Simulation summary

## Ra₂H₃Cl in P-3m1
r2SCAN shifted to the HSE06 gap results
photon energy at which the direct absorption coefficient reaches 1 μm⁻¹: 4.08 eV
calculated absorption threshold measured from the band-gap energy: 0.73 eV
photon energy at which the direct absorption coefficient reaches 10 μm⁻¹: 4.41 eV
optical absorption coefficient for vertical transitions at a wavelength of 589 nm: 0.00 per μm
ideal solar conversion efficiency of a 0.5 micron thick PV cell without phonon-assisted absorption: 0.3 %

## POF in Pna2₁
r2SCAN+rVV10 shifted to the HSE06 gap results
photon energy at which the direct absorption coefficient reaches 1 μm⁻¹: 4.78 eV
calculated absorption threshold measured from the band-gap energy: 0.01 eV
photon energy at which the direct absorption coefficient reaches 10 μm⁻¹: 5.31 eV
optical absorption coefficient for vertical transitions at a wavelength of 589 nm: 0.00 per μm
ideal solar conversion efficiency of a 0.5 micron thick PV cell without phonon-assisted absorption: 0.0 %

## RbK2PbCl5 in Immm
r2SCAN+rVV10 shifted to the HSE06 gap results
photon energy at which the direct absorption coefficient reaches 1 μm⁻¹: 4.07 eV
calculated absorption threshold measured from the band-gap energy: 0.09 eV
photon energy at which the direct absorption coefficient reaches 10 μm⁻¹: 4.07 eV
optical absorption coefficient for vertical transitions at a wavelength of 589 nm: 0.00 per μm
ideal solar conversion efficiency of a 0.5 micron thick PV cell without phonon-assisted absorption: 0.0 %

## VRb₃O₃Se in P2₁/m
r2SCAN shifted to the HSE06 gap results
photon energy at which the direct absorption coefficient reaches 1 μm⁻¹: 4.08 eV
calculated absorption threshold measured from the band-gap energy: 0.08 eV
photon energy at which the direct absorption coefficient reaches 10 μm⁻¹: 4.13 eV
optical absorption coefficient for vertical transitions at a wavelength of 589 nm: 0.00 per μm
ideal solar conversion efficiency of a 0.5 micron thick PV cell without phonon-assisted absorption: 0.0 %

## Li4PN3 in Cc
r2SCAN shifted to the HSE06 gap results
photon energy at which the direct absorption coefficient reaches 1 μm⁻¹: 4.21 eV
calculated absorption threshold measured from the band-gap energy: 0.73 eV
photon energy at which the direct absorption coefficient reaches 10 μm⁻¹: 5.07 eV
optical absorption coefficient for vertical transitions at a wavelength of 589 nm: 0.00 per μm
ideal solar conversion efficiency of a 0.5 micron thick PV cell without phonon-assisted absorption: 0.0 %

## Sr(ClO₄)₂·9H₂O in Cmcm
r2SCAN+rVV10 shifted to the HSE06 gap results
photon energy at which the direct absorption coefficient reaches 1 μm⁻¹: 8.14 eV
calculated absorption threshold measured from the band-gap energy: 0.62 eV
photon energy at which the direct absorption coefficient reaches 10 μm⁻¹: 9.24 eV
optical absorption coefficient for vertical transitions at a wavelength of 589 nm: 0.00 per μm
ideal solar conversion efficiency of a 0.5 micron thick PV cell without phonon-assisted absorption: 0.0 %

## SnNaBrF₂ in P2₁/m
r2SCAN shifted to the HSE06 gap results
photon energy at which the direct absorption coefficient reaches 1 μm⁻¹: 4.23 eV
calculated absorption threshold measured from the band-gap energy: 0.09 eV
photon energy at which the direct absorption coefficient reaches 10 μm⁻¹: 4.51 eV
optical absorption coefficient for vertical transitions at a wavelength of 589 nm: 0.00 per μm
ideal solar conversion efficiency of a 0.5 micron thick PV cell without phonon-assisted absorption: 0.0 %

## Co₂BiBP₂O₁₀ in P2₁/m
r2SCAN+U shifted to the HSE06 gap results
photon energy at which the direct absorption coefficient reaches 1 μm⁻¹: 4.98 eV
calculated absorption threshold measured from the band-gap energy: 0.06 eV
photon energy at which the direct absorption coefficient reaches 10 μm⁻¹: 6.28 eV
optical absorption coefficient for vertical transitions at a wavelength of 589 nm: 0.00 per μm
ideal solar conversion efficiency of a 0.5 micron thick PV cell without phonon-assisted absorption: 0.0 %

## Ba3GdInS6 in R-3c
r2SCAN+rVV10 shifted to the HSE06 gap results
photon energy at which the direct absorption coefficient reaches 1 μm⁻¹: 3.59 eV
calculated absorption threshold measured from the band-gap energy: 0.18 eV
photon energy at which the direct absorption coefficient reaches 10 μm⁻¹: 3.76 eV
optical absorption coefficient for vertical transitions at a wavelength of 589 nm: 0.00 per μm
ideal solar conversion efficiency of a 0.5 micron thick PV cell without phonon-assisted absorption: 0.9 %

## ScPbNaF₆ in P-31c
r2SCAN shifted to the HSE06 gap results
photon energy at which the direct absorption coefficient reaches 1 μm⁻¹: 6.70 eV
calculated absorption threshold measured from the band-gap energy: 0.03 eV
photon energy at which the direct absorption coefficient reaches 10 μm⁻¹: 7.08 eV
optical absorption coefficient for vertical transitions at a wavelength of 589 nm: 0.00 per μm
ideal solar conversion efficiency of a 0.5 micron thick PV cell without phonon-assisted absorption: 0.0 %

## CaCuMgF6 in P-31c
r2SCAN shifted to the HSE06 gap results
photon energy at which the direct absorption coefficient reaches 1 μm⁻¹: 4.50 eV
calculated absorption threshold measured from the band-gap energy: 0.05 eV
photon energy at which the direct absorption coefficient reaches 10 μm⁻¹: 7.75 eV
optical absorption coefficient for vertical transitions at a wavelength of 589 nm: 0.00 per μm
ideal solar conversion efficiency of a 0.5 micron thick PV cell without phonon-assisted absorption: 0.0 %

## C10H7ClN4 in P-1
r2SCAN+rVV10 shifted to the HSE06 gap results
photon energy at which the direct absorption coefficient reaches 1 μm⁻¹: 3.54 eV
calculated absorption threshold measured from the band-gap energy: 0.01 eV
photon energy at which the direct absorption coefficient reaches 10 μm⁻¹: 3.58 eV
optical absorption coefficient for vertical transitions at a wavelength of 589 nm: 0.00 per μm
ideal solar conversion efficiency of a 0.5 micron thick PV cell without phonon-assisted absorption: 1.1 %

## PbHgMn2Cl8 in P2/m
r2SCAN+U+rVV10 shifted to the HSE06 gap results
photon energy at which the direct absorption coefficient reaches 1 μm⁻¹: 3.59 eV
calculated absorption threshold measured from the band-gap energy: 0.50 eV
photon energy at which the direct absorption coefficient reaches 10 μm⁻¹: 3.73 eV
optical absorption coefficient for vertical transitions at a wavelength of 589 nm: 0.00 per μm
ideal solar conversion efficiency of a 0.5 micron thick PV cell without phonon-assisted absorption: 0.9 %

## MgRa₂F₆ in I4/mmm
r2SCAN shifted to the HSE06 gap results
photon energy at which the direct absorption coefficient reaches 1 μm⁻¹: 8.58 eV
calculated absorption threshold measured from the band-gap energy: 0.06 eV
photon energy at which the direct absorption coefficient reaches 10 μm⁻¹: 9.74 eV
optical absorption coefficient for vertical transitions at a wavelength of 589 nm: 0.00 per μm
ideal solar conversion efficiency of a 0.5 micron thick PV cell without phonon-assisted absorption: 0.0 %

## VCaAsO₆ in P-31c
r2SCAN shifted to the HSE06 gap results
photon energy at which the direct absorption coefficient reaches 1 μm⁻¹: 3.40 eV
calculated absorption threshold measured from the band-gap energy: 0.29 eV
photon energy at which the direct absorption coefficient reaches 10 μm⁻¹: 3.62 eV
optical absorption coefficient for vertical transitions at a wavelength of 589 nm: 0.00 per μm
ideal solar conversion efficiency of a 0.5 micron thick PV cell without phonon-assisted absorption: 1.8 %

## CrMgCl₄ in C2/c
r2SCAN+U+rVV10 shifted to the HSE06 gap results
photon energy at which the direct absorption coefficient reaches 1 μm⁻¹: 3.39 eV
calculated absorption threshold measured from the band-gap energy: 0.05 eV
photon energy at which the direct absorption coefficient reaches 10 μm⁻¹: 3.49 eV
optical absorption coefficient for vertical transitions at a wavelength of 589 nm: 0.00 per μm
ideal solar conversion efficiency of a 0.5 micron thick PV cell without phonon-assisted absorption: 1.2 %

## Rb3YbV2O8 in P-3m1
r2SCAN shifted to the HSE06 gap results
photon energy at which the direct absorption coefficient reaches 1 μm⁻¹: 4.77 eV
calculated absorption threshold measured from the band-gap energy: 0.03 eV
photon energy at which the direct absorption coefficient reaches 10 μm⁻¹: 5.11 eV
optical absorption coefficient for vertical transitions at a wavelength of 589 nm: 0.00 per μm
ideal solar conversion efficiency of a 0.5 micron thick PV cell without phonon-assisted absorption: 0.0 %

## PuO₂(O₂)·4H₂O in C2/c
r2SCAN+rVV10 shifted to the HSE06 gap results
photon energy at which the direct absorption coefficient reaches 1 μm⁻¹: 2.87 eV
calculated absorption threshold measured from the band-gap energy: 0.00 eV
photon energy at which the direct absorption coefficient reaches 10 μm⁻¹: 2.89 eV
optical absorption coefficient for vertical transitions at a wavelength of 589 nm: 0.00 per μm
ideal solar conversion efficiency of a 0.5 micron thick PV cell without phonon-assisted absorption: 5.7 %

## C6H2N2S2 in P-1
r2SCAN+rVV10 shifted to the HSE06 gap results
photon energy at which the direct absorption coefficient reaches 1 μm⁻¹: 3.01 eV
calculated absorption threshold measured from the band-gap energy: 0.11 eV
photon energy at which the direct absorption coefficient reaches 10 μm⁻¹: 3.19 eV
optical absorption coefficient for vertical transitions at a wavelength of 589 nm: 0.00 per μm
ideal solar conversion efficiency of a 0.5 micron thick PV cell without phonon-assisted absorption: 4.3 %

## Li3CmSe3 in R-3
r2SCAN shifted to the HSE06 gap results
photon energy at which the direct absorption coefficient reaches 1 μm⁻¹: 3.90 eV
calculated absorption threshold measured from the band-gap energy: 0.44 eV
photon energy at which the direct absorption coefficient reaches 10 μm⁻¹: 4.05 eV
optical absorption coefficient for vertical transitions at a wavelength of 589 nm: 0.00 per μm
ideal solar conversion efficiency of a 0.5 micron thick PV cell without phonon-assisted absorption: 0.1 %

## Mn₂Rb₃Cl₇ in I4/mmm
r2SCAN+U+rVV10 shifted to the HSE06 gap results
photon energy at which the direct absorption coefficient reaches 1 μm⁻¹: 5.63 eV
calculated absorption threshold measured from the band-gap energy: 0.18 eV
photon energy at which the direct absorption coefficient reaches 10 μm⁻¹: 5.77 eV
optical absorption coefficient for vertical transitions at a wavelength of 589 nm: 0.00 per μm
ideal solar conversion efficiency of a 0.5 micron thick PV cell without phonon-assisted absorption: 0.0 %

## LiKRb₂Br₄ in Imma
r2SCAN+rVV10 shifted to the HSE06 gap results
photon energy at which the direct absorption coefficient reaches 1 μm⁻¹: 5.37 eV
calculated absorption threshold measured from the band-gap energy: 0.01 eV
photon energy at which the direct absorption coefficient reaches 10 μm⁻¹: 6.19 eV
optical absorption coefficient for vertical transitions at a wavelength of 589 nm: 0.00 per μm
ideal solar conversion efficiency of a 0.5 micron thick PV cell without phonon-assisted absorption: 0.0 %

## Tl₃FrBr₄ in Cmmm
r2SCAN+rVV10 shifted to the HSE06 gap results
photon energy at which the direct absorption coefficient reaches 1 μm⁻¹: 3.47 eV
calculated absorption threshold measured from the band-gap energy: 0.10 eV
photon energy at which the direct absorption coefficient reaches 10 μm⁻¹: 4.07 eV
optical absorption coefficient for vertical transitions at a wavelength of 589 nm: 0.00 per μm
ideal solar conversion efficiency of a 0.5 micron thick PV cell without phonon-assisted absorption: 1.3 %

## SnMn₂Tl₃Br₉ in P-3m1
r2SCAN+U+rVV10 shifted to the HSE06 gap results
photon energy at which the direct absorption coefficient reaches 1 μm⁻¹: 3.47 eV
calculated absorption threshold measured from the band-gap energy: 0.38 eV
photon energy at which the direct absorption coefficient reaches 10 μm⁻¹: 3.52 eV
optical absorption coefficient for vertical transitions at a wavelength of 589 nm: 0.00 per μm
ideal solar conversion efficiency of a 0.5 micron thick PV cell without phonon-assisted absorption: 1.3 %